Q: What does r²SCAN+rVV10 give for a free-standing (010) film of 6 cation layers cut from polar orthorhombic (Pca21) Hf0.5Zr0.5O2 (polar axis c, Hf and Zr in alternate planes, with 2 HF taken up on each face per 27 Å² cell) (remark: not checked against measurements)?
A: The tensile (+) or compressive (−) surface stress along the cell's 5.06 Å axis is -0.99 N/m, the surface stress in the in-plane direction orthogonal to the 5.06 Å edge of the surface cell (positive values tensile) is -0.19 N/m and the absolute value of the shear surface stress τ_xy with x parallel to the 5.06 Å lattice vector is 0.18 N/m.